Computed values

AM05 gives body-centered tetragonal In a mean Fermi velocity of 15.32 10⁵ m/s.

r²SCAN+rVV10 predicts that trigonal NiIr2 (space group P-3m1) has a volume of 13.1 Å³ per atom.